Calculated properties

compound  space group  functional  remark  unit-cell parameter c [Å]
Co<sub>2</sub>InS<sub>2</sub>  I4/mmm, #139  PBEsol  doubtful  12.54